First-principles data

gaseous BCl(OiPr), name: chloro(isopropoxo)boron by ωB97X-D3(BJ) → B–Cl separation 1.754 angstrom, B–O separation 1.325 angstrom, bond angle ∠(Cl–B–O) 122 °
Si, Te_{Si}, net spin 1 μB at charge +1 and 0 μB at charge 0 by DD-r²SCAN → mass-weighted displacement ΔQ between charge states +1 and 0 0.31 amu^½ Å, largest single-atom relaxation between charge states +1 and 0 0.02 angstrom
MoF4 adsorbed on Si-terminated hexagonal MoSi2(10-11) by rev-vdW-DF2 (remark: this method missed its lab check on binding energies; the surface itself rearranges) → Gibbs free energy change on adsorption (harmonic) at 200 °C and 10 Pa -1.12 eV, Gibbs free energy change on adsorption (harmonic) at 300 °C and 10 Pa -0.81 eV, Gibbs free energy change on adsorption (harmonic) at 400 °C and 10 Pa -0.50 eV
isolated slab with 6 metal-atom layers built from bulk P21/c HfO₂ in the (100) orientation, with 2 HCl taken up on each face per 27 Å² cell by LDA on r²SCAN+rVV10 geometries (remark: not checked against measurements) → surface energy σ (mean of both faces, relative to the crystal and free HCl at 0 K) -0.42 J/m^2, energy measured from the monoclinic (P21/c) bulk and a reservoir of free HCl at 0 K -118.5 meV per cation, binding energy per adsorbed HCl relative to the pristine film (negative for favorable binding) -2.083 eV
bare Ru(0001), 3-hexyne adsorbed, 1.01 nm² cell, gas at 10 Pa by transition-state theory on optB88-vdW//r²SCAN+rVV10 (remark: not checked against measurements) → log10 θ_eq of the intact molecule at 250 °C, neglecting reactions 0.0
the gas-phase dissociative electron attachment e⁻ + Rh(iPr-amd)(CO) → Rh(iPr-amd)⁻ + CO, iPr-amd: N,N'-diisopropylacetamidinato by PBE0-D3(BJ)//ωB97X-D3(BJ) (remark: not checked against measurements; a ground state's spin is unsure) → E_th (thermochemical, 0 K) 2.07 eV
isolated chromium atom on a free-standing hexagonal BN monolayer with a divacancy by rev-vdW-DF2 on r²SCAN+rVV10 geometries (remark: the same calculation in r2SCAN+rVV10 missed its lab check) → adsorption energy at the most stable site, relative to the isolated atom (positive = bound) 6.68 eV, penetration transition-state energy vs. free atom -6.52 eV, energy of the most strongly bound site measured from the adatom state on the pristine sheet -6.44 eV, energy of the penetration transition state referenced to the adatom on the pristine sheet -6.27 eV
amorphous phase of In-Ga-Zn-O with 1:3:6 cation stoichiometry, O atom (bonded to 1 Ga and 3 Zn; 3.05 Å from the defect) at an O vacancy (charge +2; the missing O was bonded to 4 Zn; nearest metals Zn at 2.2 Å, Zn at 2.3 Å, Zn at 2.5 Å, Zn at 2.6 Å and Zn at 2.7 Å) by HSE06 on r²SCAN geometries (remark: such values missed their lab check; a learned potential made the glass) → ¹⁷O C_Q 3.83 MHz